Computed values

monoclinic Pt2SnSb3 (space group Pm) / LDA / density of states within about 0.4 eV of the Fermi level 0.293 states/eV per atom